Calculated properties

MoRh3Al2 (P4/mmm), (110) surface, 6.1 Å film by GGA-PBEsol -> surface energy 2.51 J/m²
triclinic In2SiO5 (P-1), neutral native Si interstitial (Si_i), 32-atom cell by GW (G0W0 from r2SCAN) -> calculated widest gap near the Fermi level 2.377 eV, calculated gap between filled and empty levels 2.377 eV
rhombohedral YBiO3 (R3c), Br substituting for O (Br_O), 8.33% Br by LAK -> net spin moment of the cell 1 μB, largest spin moment on one atom 0.381 μB
monoclinic Mg2Pd4Sn3 (C2/m) by r2SCAN+SOC -> density of states within about 0.2 eV of the Fermi level 0.339 states/eV per atom
monoclinic La2Rh2In3 (C2/m), Ga substituting for In (Ga_In) (next to 2 In, 6 La and 4 Rh), 16.7% Ga by GGA-PBEsol -> density of states within about 0.4 eV of the Fermi level 0.639 states/eV per atom
Ta2MoS5Se, neutral Ta-site vacancy (V_Ta) in a sheet, 36-atom cell by GGA-PBEsol (remark: doubtful) -> work function 5.77 eV
RbPtO6I (P312), (11-20) surface, 10.4 Å film by HSE06 -> calculated smallest direct gap 2.288 eV
tetragonal Nb6MoRu (I4/mmm) by HSE12s -> density of states within about 0.4 eV of the Fermi level 0.593 states/eV per atom